DFT results

Experiment gives HLiO (P4/nmm) a formation enthalpy of -487.2 kJ/mol (tetragonal, 298 K). We ran r²SCAN+D4 on HLiO in P4/nmm and found that its formation energy per atom is -1.66 eV per atom.

When CuGaS5Zn3 in C2221 is calculated with r2SCAN meta-GGA, the formation energy per atom is -0.87 eV per atom.